Within rev-vdW-DF2, a 2D sheet of WSeTe (space group P6_3mc) (layer count 2) is found to have a mean distance to the nearest neighbour of 2.615 Å, a height between the outermost atoms of 10.32 Å and a mean spacing of the layers of 6.804 Å. Arsenic replacing tellurium (As(Te)) (next to 3 Cd and 1 Zn) in cadmium zinc telluride CdZnTe2 (space group P3m1) (25% As doping) was studied in DFT (PBE), where its theoretical widest gap near the Fermi level equals 0.370 eV and its theoretical gap between filled and empty levels equals 0.000 eV.